## trigonal SiC (P3m1), sheared by +1.5% between the [112̄0] and [0001] axes
HSE06+BSE results
median optical transition energy: 7.235 eV

## rhombohedral ordered Hf₀.₇₅Zr₀.₂₅Se₂ (R3̄m)
BEEF-vdW results
median optical transition energy: 2.713 eV

## 2H-WTe₂, uniaxial strain ∥ [112̄0]: -0.75%
r2SCAN+rVV10 results
median optical transition energy: 3.654 eV
E(ε) − E(0): 0.630 meV/atom
uniaxial normal stress (compression negative): -1.014 GPa

## tetragonal CdAs₂ (I4₁22)
r2SCAN+D3(BJ) results
median optical transition energy: 3.351 eV